Computed values

PET-OMat-S+D3(BJ) (machine-learned potential) predicts that KNa2VO4 (I-42m) (remark: without LO-TO splitting) has a highest zone-center phonon of 793 cm-1.
SevenNet-l3i5 (machine-learned potential) predicts that tetragonal MnCoZn2 (#139) (remark: doubtful: it relaxed to a cell whose proportions differ from the given one's by over 8%; without LO-TO splitting) has a highest zone-center phonon of 285 cm-1.
DFT-PBEsol predicts that hexagonal CaAu2In (#194) (remark: without LO-TO splitting) has a highest zone-center phonon of 201 cm-1.
rVV10 gives FeGeOSe (Pca21) (remark: not the ground state; without LO-TO splitting) a highest zone-center phonon of 486 cm-1.